Computed values

r²SCAN gives Ce3CrN in Pm-3m, #221 a density of electronic states g(E) within roughly 0.2 eV on either side of the Fermi level of 1.293 states/eV per atom, a DOS spin polarization near EF of 16.25 % and a maximum local spin moment of 4.292 μB.
HSE12s predicts that AuAl in P-6m2, #187 has a density of electronic states g(E) within roughly 0.2 eV on either side of the Fermi level of 0.242 states/eV per atom and an average electron speed at the Fermi level of 13.26 10⁵ m/s.
r²SCAN predicts that SrCa2Si in P4/mmm (on the lattice of SrCa2Ga) has a density of electronic states g(E) within roughly 0.2 eV on either side of the Fermi level of 0.829 states/eV per atom, an average electron speed at the Fermi level of 3.944 10⁵ m/s, a direction-averaged ωp of 3.725 eV, a Drude plasma frequency for light polarized in the basal plane of 3.697 eV, a Drude plasma frequency for light polarized along c of 3.780 eV and an orientation-averaged ρλ product of 18.90 10⁻¹⁶ Ω m².
GGA-PBEsol gives Co3N in P-6m2, #187 a density of electronic states g(E) within roughly 0.2 eV on either side of the Fermi level of 0.767 states/eV per atom, an average electron speed at the Fermi level of 2.357 10⁵ m/s, a DOS spin polarization near EF of -63.71 % and a maximum local spin moment of 1.914 μB.
r²SCAN gives InB3P4 in Cm a density of electronic states g(E) within roughly 0.2 eV on either side of the Fermi level of 0.033 states/eV per atom.
HSE predicts that TiCoNiAl in Pmmm, #47 has a density of electronic states g(E) within roughly 0.2 eV on either side of the Fermi level of 0.463 states/eV per atom and an average electron speed at the Fermi level of 4.682 10⁵ m/s.
optB86b-vdW predicts that Sr2Ni2GaGe in P4mm, #99 has a density of electronic states g(E) within roughly 0.2 eV on either side of the Fermi level of 0.834 states/eV per atom.
r2SCAN-L predicts that Zr2N2Te in P6_3/mmc, #194 (at 5 GPa) has a density of electronic states g(E) within roughly 0.2 eV on either side of the Fermi level of 0.077 states/eV per atom.
r²SCAN predicts that Zr3Ti3Ge2Sb in P-62m, #189 has a density of electronic states g(E) within roughly 0.2 eV on either side of the Fermi level of 0.421 states/eV per atom.
GGA-PBEsol gives PdPtNi2GeSi in P4mm, #99 (-2.4% uniaxial strain along [110]) a density of electronic states g(E) within roughly 0.2 eV on either side of the Fermi level of 0.188 states/eV per atom, an E_strain of 6.193 meV atom⁻¹ and a σ_uniaxial (tensile > 0) of -6.553 GPa.
rSCAN predicts that CaIr2SiP in I4mm, #107 (on the lattice of CaCo2SiP) has a density of electronic states g(E) within roughly 0.2 eV on either side of the Fermi level of 0.306 states/eV per atom.
r²SCAN predicts that AgLaYAl in F-43m, #216 (on the lattice of MgLaYAl) has a density of electronic states g(E) within roughly 0.2 eV on either side of the Fermi level of 0.822 states/eV per atom, an average electron speed at the Fermi level of 2.413 10⁵ m/s, a direction-averaged ωp of 2.156 eV and an orientation-averaged ρλ product of 24.23 10⁻¹⁶ Ω m².